{"formula": "monoclinic Ca6OZn2", "sg": "No. 14", "xc": "r²SCAN", "size of the O NMR quadrupolar coupling C_Q [MHz]": 0.391, "highest-frequency O NQR line [MHz]": 0.106}
{"formula": "orthorhombic AuIrTa", "sg": "No. 44", "xc": "r²SCAN", "size of the Ir NMR quadrupolar coupling C_Q [MHz]": 232, "highest-frequency Ir NQR line [MHz]": 123, "electric field gradient (EFG) V_zz at gold nuclei [×10²¹ V/m²]": -10.1, "EFG asymmetry (Au)": 0.01, "size of the Au NMR quadrupolar coupling C_Q [MHz]": 134, "highest-frequency Au NQR line [MHz]": 67.1}
{"formula": "tetragonal BaInIrZn2", "sg": "No. 123", "xc": "r²SCAN", "size of the Ir NMR quadrupolar coupling C_Q [MHz]": 100, "highest-frequency Ir NQR line [MHz]": 50.0}
{"formula": "Na2AuAs", "sg": "Cmcm", "xc": "r²SCAN", "size of the Au NMR quadrupolar coupling C_Q [MHz]": 602, "highest-frequency Au NQR line [MHz]": 314}
{"formula": "CaIrPtSi2", "sg": "I-4m2", "xc": "r²SCAN", "size of the Ir NMR quadrupolar coupling C_Q [MHz]": 227, "highest-frequency Ir NQR line [MHz]": 114, "electric field gradient (EFG) V_zz at platinum nuclei [×10²¹ V/m²]": -4.61, "EFG asymmetry (Pt)": 0.00, "EFG asymmetry (Si)": 0.75}
{"formula": "IrAu2Zn8", "sg": "Immm", "xc": "r²SCAN", "size of the Au NMR quadrupolar coupling C_Q [MHz]": 155, "highest-frequency Au NQR line [MHz]": 79.7}
{"formula": "orthorhombic GaIn2Ir2NiTi3", "sg": "No. 38", "xc": "r²SCAN", "size of the Ir NMR quadrupolar coupling C_Q [MHz]": 438, "highest-frequency Ir NQR line [MHz]": 224}
{"formula": "orthorhombic AuBaGe2", "sg": "No. 63", "xc": "r²SCAN", "size of the Au NMR quadrupolar coupling C_Q [MHz]": 566, "highest-frequency Au NQR line [MHz]": 296}